Simulation summary

r²SCAN+rVV10 run on tetragonal RbPd2Ge2 (space group I4/mmm) finished: E_f = -0.3 eV per atom
DFT-r2SCAN run on tetragonal CsPd4Se2Cl4 (space group I-4m2) finished: E_f = -0.7 eV per atom
DFT-r2SCAN run on Ti2CN (space group P4/nmm) finished: E_f = -1.5 eV per atom
r²SCAN+D3 run on monoclinic Li2ZrSnS4 (space group P2/c) finished: E_f = -1.4 eV per atom
DFT-r2SCAN run on triclinic Ag2Hg2SiSe3S2 (space group P1) finished: E_f = -0.3 eV per atom
r²SCAN+U+rVV10 run on monoclinic Cu3TiO4 (space group P2/m) finished: E_f = -1.6 eV per atom
r²SCAN+rVV10 run on BaCd2ZnTe4 (space group I-42m) finished: E_f = -0.8 eV per atom
DFT-r2SCAN run on cubic Pr4NiSb4 (space group P-43m) finished: E_f = -1.3 eV per atom
r²SCAN+rVV10 run on monoclinic Sc2Ge3Br12 (space group Pm) finished: E_f = -1.2 eV per atom
DFT-r2SCAN run on rhombohedral RbYSe2 (space group R-3m) finished: E_f = -2.0 eV per atom
r²SCAN+rVV10 run on orthorhombic tin (Sn) (space group Cmmm) finished: E_f = 0.1 eV per atom [experiment: Sn (gray, Fd-3m): formation enthalpy -0.5 kcal/mol, or -0.0217 eV/atom (298 K)]
HSEsol run on triclinic Mg23Sb2Se15S8 (space group P1) finished: E_f = -1.3 eV per atom
DFT-r2SCAN run on cubic Y6ThSe8 (space group Fm-3m) finished: E_f = -2.0 eV per atom
DFT-r2SCAN run on monoclinic La2ScAlO6 (space group P2_1/c) finished: E_f = -3.7 eV per atom
DFT-r2SCAN run on monoclinic Yb2AlTaO6 (space group P2_1/c) finished: E_f = -3.3 eV per atom
r²SCAN+rVV10 run on orthorhombic PrC16Br2 (space group Imma) finished: E_f = -0.3 eV per atom
r²SCAN+rVV10 run on monoclinic Rb4TeSe (space group P2_1/m) finished: E_f = -1.2 eV per atom
r²SCAN+rVV10 run on Ga7AlAs8 (space group F-43m) finished: E_f = -0.5 eV per atom
r²SCAN+rVV10 run on triclinic Cu2CdSiS4 (space group P-1) finished: E_f = -0.5 eV per atom
DFT-r2SCAN run on monoclinic LiSrCaMg2AlN4 (space group C2/m) finished: E_f = -1.0 eV per atom
rev-vdW-DF2 run on tetragonal NbMoSe (space group P4/nmm) finished: E_f = -0.4 eV per atom
DFT-r2SCAN run on TmHfN2 (space group P63/mmc) finished: E_f = -2.0 eV per atom
r²SCAN+U+rVV10 run on monoclinic MnAs2O4 (space group P2_1/c) finished: E_f = -1.6 eV per atom
DFT-r2SCAN run on orthorhombic Mn5Rh4Au4Sn (space group Cmmm) finished: E_f = -0.4 eV per atom